We ran HSE06 ΔSCF on r²SCAN geometries on Ba_Hf-Nb_Hf in m-hafnium oxide (charge -1, atom: Ba with 8 O at 2.36 to 3.36 Å, part of the defect) (remark: such values missed their lab check, which had only other elements) and found that its core-level Ba 3d binding-energy shift (relative to Ba on Hf's site at charge -2) is 0.34 eV.